Calculations on Zn₂AuTi₂ [P4/mbm, no. 127] with r²SCAN yield a resistivity times mean free path along worst axis of 43.8 ×10⁻¹⁶ Ω m².

With r²SCAN, we obtain for Zn₅Cu₂Ir₂ [P-1, no. 2] a resistivity times mean free path along worst axis of 23.2 ×10⁻¹⁶ Ω m².

Calculations on Ni₅MnSi [P4/mmm, no. 123] with r²SCAN yield a resistivity times mean free path along worst axis of 10.1 ×10⁻¹⁶ Ω m² and a spin polarisation of current of 46 %.

With r²SCAN, we obtain for TiHfSc₂P₄ [P2/m, no. 10] a resistivity times mean free path along worst axis of 15.0 ×10⁻¹⁶ Ω m².

Calculations on Zn3Al5 [P4/mmm] with r²SCAN yield a resistivity times mean free path along worst axis of 8.44 ×10⁻¹⁶ Ω m².

Calculations on Mn₂YSe₄ [Cmcm, no. 63] with r²SCAN yield a resistivity times mean free path along worst axis of 59.2 ×10⁻¹⁶ Ω m² and a spin polarisation of current of 100 %.

With r²SCAN, we obtain for ZrMg₆Y [P4/mmm, no. 123] a resistivity times mean free path along worst axis of 34.9 ×10⁻¹⁶ Ω m².

With r²SCAN, we obtain for ZnCu₃Sr₂Sb₄ [P-4m2, no. 115] a resistivity times mean free path along worst axis of 535 ×10⁻¹⁶ Ω m².

With r²SCAN, we obtain for Zn₅Cu₂Ni₅ [C2/m, no. 12] a resistivity times mean free path along worst axis of 15.4 ×10⁻¹⁶ Ω m².

Calculations on VScSi [P4/nmm, no. 129] with r²SCAN yield a resistivity times mean free path along worst axis of 27.5 ×10⁻¹⁶ Ω m² and a spin polarisation of current of 30 %.

Calculations on Au₂CaSr [P4/mmm, no. 123] with r²SCAN yield a resistivity times mean free path along worst axis of 11.0 ×10⁻¹⁶ Ω m².

Calculations on Al₂Zn₃Sr [P6/mmm, no. 191] with r²SCAN yield a resistivity times mean free path along worst axis of 15.9 ×10⁻¹⁶ Ω m².

With r²SCAN, we obtain for Cu₅NiSc₆ [Cmmm, no. 65] a resistivity times mean free path along worst axis of 12.8 ×10⁻¹⁶ Ω m².

With r²SCAN, we obtain for Sc8C3O4N [R-3m] a resistivity times mean free path along worst axis of 28.3 ×10⁻¹⁶ Ω m².

With r²SCAN, we obtain for TiMo4Cr [C2/m] a resistivity times mean free path along worst axis of 11.7 ×10⁻¹⁶ Ω m².

Calculations on IrFe₃Y₂ [P6₃/mmc, no. 194] with r²SCAN yield a resistivity times mean free path along worst axis of 35.2 ×10⁻¹⁶ Ω m² and a spin polarisation of current of 53 %.

Calculations on AgMg₂Ge₂ [P4/mbm, no. 127] with r²SCAN yield a resistivity times mean free path along worst axis of 21.3 ×10⁻¹⁶ Ω m².

Calculations on RuHfSi [Ima2, no. 46] with r²SCAN yield a resistivity times mean free path along worst axis of 80.3 ×10⁻¹⁶ Ω m².

Calculations on MgRhGe [P4/nmm] with r²SCAN yield a resistivity times mean free path along worst axis of 14.2 ×10⁻¹⁶ Ω m².

With r2SCAN+rVV10, we obtain for Ba5RhI5 [C2/m] a resistivity times mean free path along worst axis of 487 ×10⁻¹⁶ Ω m².

With r2SCAN+U, we obtain for NiCa₂O₄ [I4/mmm, no. 139] a resistivity times mean free path along worst axis of 26.4 ×10⁻¹⁶ Ω m² and a spin polarisation of current of 100 %.

Calculations on ScLa₂Si₂ [Immm, no. 71] with r²SCAN yield a resistivity times mean free path along worst axis of 67.0 ×10⁻¹⁶ Ω m².

With r²SCAN, we obtain for Zn₄Pt₂La₃ [C2/m, no. 12] a resistivity times mean free path along worst axis of 18.7 ×10⁻¹⁶ Ω m².

Calculations on Fe₃LaSi₂ [P6₃/mmc, no. 194] with r²SCAN yield a resistivity times mean free path along worst axis of 24.4 ×10⁻¹⁶ Ω m² and a spin polarisation of current of 60 %.